We ran PBEsol ΔSCF on r2SCAN+rVV10 geometries on a surface Al atom (bonded to 5 O; 2.4 Å below the adsorbate-free surface's top heavy atom) beside intact adsorbed MeOH on bare a-Al$_{2}$O$_{3}$ surface (surface concentration Γ = 0.90 nm⁻²) (remark: one small patch, and a learned potential made the glass; at best metastable, as a reacted form is lower) and found that its Al 2p3/2 core-level shift with respect to the substrate line is 0.28 eV.
We ran HSE06 ΔSCF on r2SCAN geometries on the carbon-strontium pair (CO–SrZr) in monoclinic zirconium(IV) oxide (charge +2, on the O site with 3 Zr at 2.05 to 2.16 Å, atom: C with 2 O at 1.31 to 1.32 Å and 2 Zr at 2.36 to 2.64 Å, part of the defect) (remark: such values missed their lab check) and found that its C 1s BE shift referenced to the C_i defect with charge +4 is -3.82 eV.
We ran ωB97X-D3(BJ) on the reactant complex of the gas-phase abstraction Rh(MeCp)(chd) + CH3 → Rh(cyclo[C(CH2)CHCHCHCH])(chd) + CH4 (doublet; chd: 1,3-cyclohexadiene) and found that its S − S(separated reactants) at 298 K and 1 bar is -103.0 J/(mol K), its total Hirshfeld charge of the reactant 1 fragment is 0.00 e and its spin density summed over the first reactant's atoms is 0.03.
We ran r2SCAN on HSE06 geometries on a hafnium-on-aluminum substitution (HfAl) in aluminium nitride (AlN) (charge 0, spin 1/2, about Cs symmetry, nucleus: Al with 4 N at 1.87 to 1.89 Å, 3.26 Å from the atom with the most spin) (remark: the isotropic part lacks core polarization) and found that its ²⁷Al Fermi contact coupling A$_{iso}$ is 36.1 MHz and its b(²⁷Al) = (A$_{∥}$ − A$_{iso}$)/2 is 1.65 MHz.
We ran r²SCAN on the arsenic-phosphorus pair (AsSi–PC) in 4H-carborundum [P6$_{3}$mc, no. 186] (at the hexagonal C site and the quasi-cubic Si site, total magnetic moment 0 μB (charge +2) and 1 μB (charge +1), metastable state of charge +2) (remark: the same atoms are lower as another defect; one charge is never the lowest (negative U); the pair isn't bound at some charges; such values missed their lab check) and found that its lattice relaxation energy in charge state +2, starting from the relaxed structure of charge state +1 is 0.71 eV, its mean number of phonons emitted (Huang–Rhys factor) on relaxing in charge state +2 from the charge +1 geometry is 19, its effective phonon energy at charge +2, +2/+1 configuration coordinate is 34 meV, its effective phonon energy at charge +1, +2/+1 configuration coordinate is 28 meV and its 0 K emission peak width (FWHM) for capture of a VBM hole by the +1 charge state is 0.42 eV.
When an O atom (bonded to 2 Ga and 2 Zn; 3.64 Å from the defect) at interstitial H (charge -1; as a hydroxyl; nearest metals Zn at 2.4 Å, Zn at 2.5 Å, Zn at 2.6 Å, Zn at 2.6 Å and Ga at 3.2 Å) in amorphous ternary oxide containing gallium and zinc in a mole ratio of 1 to 2 is calculated with r²SCAN (remark: not checked against measurements; a learned potential made the glass; metals trap two of the electrons, and in HSE06 such forms are almost never as stable as charge +1; includes a lasting rearrangement of the glass; without the cell's charged background, about 0.2 eV higher per unit of positive charge; with the core hole its sign may differ), the initial-state oxygen 1s core-electron binding energy minus its mean value in the film without defects is -0.20 eV and the initial-state O 1s core-level shift (CLS) from the same atom's binding energy in the pristine structure is -0.56 eV.
We ran r2SCAN+rVV10 on r2SCAN geometries on ordinary-density a-SiO$_{2}$ from a bond-switching model, with one extra W atom (q = +2, E$_{F}$ = E$_{g}$/2 above the VBM, average of the lowest-energy sites of all cells) (remark: not checked against measurements; the glass is a bond-switching model) and found that its solution energy referenced to bulk W is 6.84 eV and its solution energy relative to an isolated W atom is -1.52 eV.
When the breaking of the silicon-silicon bond in Si(SiH$_{3}$)F$_{2}$-SiH$_{3}$ (a molecular model of silicon) by the HF$_{2}$⁻ ion in water (etchant 1 mol dm⁻³, 1 additional explicit solvent water, associative mechanism) is calculated with PBE0-D3(BJ)/SMD//B3LYP-D4 (remark: this method missed its lab check; with so few waters the barrier may be far off), the ΔG‡(25 °C, largest rise from reactants or any earlier minimum) is 64.2 kJ/mol and the per-bond log10 TST rate (rate in s⁻¹) for 1 M etchant at T = 25 °C is 1.5.
We ran r2SCAN on r2SCAN+rVV10 geometries on a Sn atom (in ClHOSn; bonded to O and Cl, and to 2 O of the surface) of the adsorbed product of the step O-SnCl3* + H2O → O-SnCl2(OH)* + HCl (earlier: SnCl4 binds at O-H and loses Cl as HCl) on hydroxylated wurtzite ZnO(0001) surface with 5.6 OH per nm² in bridge sites (surface concentration Γ = 0.92 nm⁻²) (remark: the slab has an unscreened polarization field; the product may have lower forms) and found that its Bader effective charge of tin in the ground state is 2.26 e.
When the boron-vacancy pair (BGe–VSi) in zincblende SiGe (an ordered alloy, charge 0, C3v symmetry, atom: the defect's B, with 3 Si as neighbours) is calculated with r²SCAN (remark: a nearby empty level may soften the modes too much; may depend on the cell's size and k-points), the ω$_{E}$ (stiffest axis, all other atoms clamped) is 618 cm^-1, the middle principal Einstein frequency of the atom with the rest of the lattice held fixed is 618 cm^-1 and the lowest vibrational wavenumber from the single-atom partial Hessian (all other atoms frozen) is 341 cm^-1.
When the reaction Si-O + H2S → Si-SH + H-O of one molecule with one Si-O bond in OSG (SiCOH) with a Si-CH$_{2}$-Si to Si-O-Si ratio of 1:3 (Si$_{32}$C$_{16}$O$_{48}$H$_{32}$ cell) (one site picked for a low-lying product, d(Si–O) = 1.62 Å, ∠Si–O–Si = 131°, attacked Si bound to 4 O, leaving O to 2 Si) is calculated with transition-state theory on r2SCAN+rVV10 (remark: not checked against measurements; the glass is a bond-switching model; no tunnelling or back reaction), the log10 of the attempt frequency in s⁻¹ at 25 °C, including the zero-point energy factor is 11.0, the log10(k/s⁻¹) at 400 °C, with the molecule already next to the bond is -9.7, the base-10 logarithm of the per-bond reaction rate in s⁻¹ under equilibrium with the gas phase (p = 1 bar, T = 400 °C) is -13.7, the log10 of the attempt frequency in s⁻¹ at 400 °C, including the zero-point energy factor is 11.2, the log10(k/s⁻¹) at 900 °C, with the molecule already next to the bond is -0.8 and the base-10 logarithm of the per-bond reaction rate in s⁻¹ under equilibrium with the gas phase (p = 1 bar, T = 900 °C) is -5.6.
We ran DD-PBE0 on HSE06 geometries on Sc on Hf's site next to interstitial H in monoclinic HfO2 [P21/c] (charge -1, spin 1/2, about C1 symmetry, nucleus: O with 1 H at 0.99 Å, 1 Sc at 2.12 Å and 2 Hf at 2.19 to 2.21 Å, 2.19 Å from the atom with the most spin) (remark: this charge is never the stable one) and found that its ¹⁷O A$_{iso}$ is -36.1 MHz, its ¹⁷O anisotropic HFCC A$_{aniso}$ (A∥ = A$_{iso}$ + 2A_aniso) is -9.36 MHz, its ¹⁷O NQCC is -5.98 MHz and its site spin magnetisation (Voronoi-cell integration) is 0.053 electrons.
When an O atom (neighbours Zn at 1.96 Å (which has 4 O), In at 2.16 Å (5 O), In at 2.31 Å (5 O), In at 2.38 Å (6 O); 2.37 Å from the defect) at an O vacancy (charge +2; the missing O was bonded to 4 In; nearest metals In at 2.0 Å, In at 2.1 Å, In at 2.3 Å, In at 2.6 Å and In at 3.4 Å) in amorphous ternary oxide containing indium and zinc in a mole ratio of 2 to 1 (1 eV line broadening, absolute energy scale set by the measured peak of ZnO) is calculated with r2SCAN with half a core hole (remark: not checked against measurements; a learned potential made the glass), the cross section at the 1st of 4 maxima in the O K-edge NEXAFS spectrum is 1.02 Mb, the oxygen K-edge photoabsorption cross section at peak 2 of 4 is 1.01 Mb, the maximum cross-section of the 3rd of 4 peaks in the O K-edge absorption spectrum is 0.81 Mb and the σ$_{peak}$ (O K-edge, peak 4 of 4) is 0.45 Mb.
We ran LAK on r2SCAN geometries on 4H-SiC (P63mc) with Mn on 2.78% of the Si sites (1.3×10²¹ cm⁻³) (periodic array of neutral dopants, site beside 4 C (quasi-cubic), at the undoped r2SCAN lattice, site symmetry 3m, no spin-orbit coupling) (remark: not checked against measurements; another form is close in energy, and other methods may prefer it) and found that its calculated centre of the lowest majority-spin Mn d defect level in the gap relative to the valence-band edge is 1.39 eV, its calculated bottom of the lowest majority-spin Mn d level in the gap (above the valence band edge) is 0.98 eV, its calculated top of the lowest in-gap Mn d level in the majority-spin channel, above the VBM is 1.76 eV, its filling of the lowest majority-spin Mn d level in the forbidden gap is 52 % and its share on Mn of the lowest majority-spin Mn d level in the gap is 49 %.
We ran r²SCAN on an O atom (bonded to 1 In and 3 Zn; to 1 In and 2 Zn without the defect; 2.68 Å from the defect) at an O vacancy with one H 2.5 Å away (charge -1; as H on metal; the missing O was bonded to 1 In and 3 Zn; the metals nearest to the vacant site are Zn at 1.5 Å, Zn at 1.7 Å, In at 2.1 Å, Zn at 2.1 Å and Zn at 3.1 Å) in amorphous In-Zn oxide (In:Zn = 1:3) (remark: not checked against measurements; a learned potential made the glass; it may ionize in a larger cell; metals trap two of the electrons, and in HSE06 such forms are almost never as stable as charge +1; without the cell's charged background, about 0.2 eV higher per unit of positive charge; with the core hole its sign may differ) and found that its initial-state oxygen 1s core-electron binding energy minus its mean value in the film without defects is -0.06 eV and its initial-state O 1s core-level shift (CLS) from the same atom's binding energy in the pristine structure is 0.55 eV.
When O_i near the a-Hf$_{0.5}$Zr$_{0.5}$O$_{2}$/a-SiO$_{2}$ interface (4.0 Å into the amorphous Hf0.5Zr0.5O2 from interface 1, bonded to 3 Hf + 1 O at charge +2, bonded to 1 Hf + 1 Si at charge -2, Fermi level at the VBM of amorphous Hf0.5Zr0.5O2, against O2 molecules) is calculated with HISS (remark: one site in one model; includes a wider rearrangement of the stack; not converged with the cell's size; its depth differs with its charge; not checked against measurements), the defect formation energy E$_{f}$ for q = -1 is 3.73 eV and the defect formation energy E$_{f}$ for q = -2 is 5.04 eV.
We ran PBEsol on HSE06 geometries on Si on Hf's site next to a vacancy of Hf in HfSiO4 [I41/amd] (charge -1, spin 1/2, about C1 symmetry, nucleus: Si with 4 O at 1.59 to 1.67 Å, part of the defect, 3.94 Å from the atom with the most spin) (remark: the isotropic part lacks core polarization) and found that its isotropic hyperfine constant a(²⁹Si) is 0.03 MHz and its axial component b of the ²⁹Si hyperfine tensor (A∥ = a + 2b) is -0.17 MHz.
When the phosphorus-antimony pair (PGe–SbGe) in germanium (Ge) (net spin moment: 1 μB for charge +1, 0 μB for charge 0) is calculated with HISS (remark: one charge is never the lowest (negative U); it has rearranged away from the named sites; the pair isn't bound at some charges; one vibration describes it poorly; from an extrapolated curve; such values missed their lab check), the mean number of phonons emitted (Huang–Rhys factor) on relaxing in charge state 0 from the charge +1 geometry is 25.
We ran harmonic transition-state theory on RPBE//rev-vdW-DF2 on the reaction CoH(PF3)4* → Co(PF3)4* + H* on Si-terminated CoSi2(111) precovered with 5.4 Cl per nm² (1.49 nm² cell) (remark: only an estimate, as no saddle converged; may be too fast, as any rise to the separated fragments isn't counted; the reactant is unbound in this method, so this means little) and found that its decadic logarithm of the forward rate coefficient in s⁻¹ at 200 °C is 1.9, its decadic logarithm of the forward rate coefficient in s⁻¹ at 300 °C is 3.8 and its decadic logarithm of the forward rate coefficient in s⁻¹ at 400 °C is 5.1.
We ran HSE06 on B on Si's site with added H near the interface of pseudomorphic Si0.75Ge0.25 on Si(001) (within Si$_{0.75}$Ge$_{0.25}$, 7.6 Å from interface no. 1) (remark: one site in one model; a metastable level; the passivant doesn't stay bonded at the defect; this method missed its lab check) and found that its E(-1/-2) − E$_{V}$, with E$_{V}$ of Si$_{0.75}$Ge$_{0.25}$ is 0.41 eV.
When the reaction SiH2Cl2* → SiH2Cl* + Cl* on Si-terminated C54-TiSi2(111) precovered with 3.9 (Cp) per nm² (1.82 nm² cell) is calculated with RPBE//rev-vdW-DF2 (remark: the layer has a lower arrangement that the search missed; the barrier may be too high, as the path starts above the reactants' lowest state; only an estimate, as no saddle converged; further bonds break past the saddle), the E$_{TS}$ relative to the gas-phase reactant is 1.64 eV.
We ran PBEsol on HSE06 geometries on the oxygen-silicon pair (ON–SiN) in β-trisilicon tetranitride (-1 charge state, spin-1/2, at N sites with 3 and 3 Si neighbors at average distances of 1.74 and 1.74 Å respectively, near-C1 symmetry) and found that its total spin population on the N atoms is 0.21 electrons, its total spin population on the O atoms is 0.07 electrons and its total spin population on the Si atoms is 0.72 electrons.
When the reaction Ti(CH2)(CH3)Cp2* → Ti(CH3)Cp2* + CH2* on Si-terminated TiSi(210) (axes b < c < a) is calculated with harmonic transition-state theory on r2SCAN+rVV10//rev-vdW-DF2 (remark: the same calculation in rev-vdW-DF2 missed its lab check on barriers), the decadic logarithm of the forward rate coefficient in s⁻¹ at 200 °C is 4.6, the decadic logarithm of the forward rate coefficient in s⁻¹ at 300 °C is 6.2, the decadic logarithm of the forward rate coefficient in s⁻¹ at 400 °C is 7.2 and the log10 of the reverse rate constant in s⁻¹ at 300 °C, per site at unit coverages is 4.6.
We ran ωB97X-D3(BJ) on the transition state of the gas-phase oxidative addition Rh(MeCp) + CH3OH → RhH(CH3O)(MeCp) (on the singlet surface) and found that its magnitude of the imaginary vibrational frequency is 1284 cm^-1, its internuclear distance R(Rh–C) of the additional bond between the two reactant fragments is 2.33 Å, its MBO of the extra Rh–C bond between the two reactants is 0.23, its internuclear distance R(Rh–H) of the additional bond between the two reactant fragments is 1.88 Å, its MBO of the extra Rh–H bond between the two reactants is 0.22 and its total Hirshfeld charge of the reactant 1 fragment is 0.11 e.